DFT results

PBE gives a neutral Ni monovacancy in B20 NiSi (No. 198) (32-site supercell, μ_Ni at the Ni-rich limit) an energy of formation of 1.04 eV. PBEsol predicts that a neutral O monovacancy in Mn2OS (No. 166) (28-atom supercell, elemental reference states) (remark: not the ground state) has an energy of formation of 3.42 eV. PBEsol gives a neutral N monovacancy (site 3 of 4) in Ti3Nb2CN4 (No. 8) (30-atom supercell, elemental reference states) an energy of formation of 2.51 eV. r²SCAN predicts that a neutral Cu monovacancy (5-fold site) in SrCu2Sb2 (No. 129) (30-atom supercell, elemental reference states) has an energy of formation of 0.25 eV. SevenNet-0+D3(BJ) (machine-learned potential) predicts that a neutral Li monovacancy in LiF (No. 139) (in-plane strain: +0.5% biaxial, plane: (001), cell size: 32 atoms, μ_F at the F-rich limit) has an energy of formation of 0.07 eV. SevenNet-l3i5 (machine-learned potential) gives a neutral In antisite on the Ga site in ordered In0.5Ga0.5N (No. 156) (36-atom supercell, elemental reference states) an energy of formation of 0.86 eV. r²SCAN+rVV10 predicts that a neutral F interstitial in WMo3Se4Te4 (Imm2) (24-atom cell, from the pure elements) (remark: doubtful: it includes the strain energy of another functional's geometry) has an energy of formation of 0.02 eV. revTPSS gives a neutral Pb vacancy in SnPbSi2Ge4 (I-4) (32-atom cell, from the pure elements) (remark: doubtful: it includes the strain energy of another functional's geometry) an energy of formation of 2.07 eV. revTPSS predicts that a neutral Mg antisite on the Ca site (6-fold site) in Ca2Mg4AsBi3 (No. 156) (30-atom supercell, elemental reference states) (remark: doubtful: it includes the strain energy of another functional's geometry) has an energy of formation of 1.75 eV. r²SCAN predicts that a neutral Sc antisite on the In site in ScCu3In2O6 (No. 12) (36-atom supercell, elemental reference states) (remark: doubtful: it includes the strain energy of another functional's geometry) has an energy of formation of -5.10 eV. LDA gives a neutral Ga monovacancy (site 1 of 2) in ScGa2AlO6 (No. 8) (30-atom supercell, elemental reference states) (remark: doubtful: it includes the strain energy of another functional's geometry) an energy of formation of 8.74 eV. SevenNet-l3i5 (machine-learned potential) predicts that a neutral Ga interstitial in AlGaF6 (R-3) (32-atom cell, from the pure elements) has an energy of formation of 3.42 eV. PBEsol predicts that a neutral H interstitial in WO3 (Pm-3m) (32-atom cell, O-rich) (remark: doubtful: it includes the strain energy of another functional's geometry) has an energy of formation of 2.36 eV. PBE gives a neutral Si monovacancy (site 1 of 3) in ordered Ge1.5Si1.5C (No. 156) (32-atom supercell, elemental reference states) an energy of formation of 2.08 eV. SevenNet-l3i5 (machine-learned potential) predicts that a neutral Si antisite on the Ti site (site 1 of 2) in La2Ti2SiO9 (No. 12) (28-atom supercell, elemental reference states) has an energy of formation of 1.37 eV. PET-MAD-S 1.6 (machine-learned potential) predicts that a neutral vacancy (site 1 of 2) in dhcp Pd (No. 194) (biaxially strained by +1% in the (0001) plane, supercell of 36 atoms, pure-element chemical potentials) has an energy of formation of 1.55 eV.